DFT results

At the SevenNet-0 (machine-learned potential) level, monoclinic LaN₂ (C2/c, #15) shows a mean atomic volume of 14.7 Å3/atom. According to r2SCAN, monoclinic ordered In₀.₂₅Al₀.₇₅N (Pm, #6) (-1% biaxial strain in the (010) plane) has a mean atomic volume of 11.4 Å3/atom. According to PET-OMat-S (machine-learned potential), trigonal RbPbSbCl₆ (P312, #149) has a mean atomic volume of 37.3 Å3/atom. At the BEEF-vdW level, trigonal CsMgSbBr₆ (P312, #149) (at 3 GPa) shows a mean atomic volume of 34.5 Å3/atom.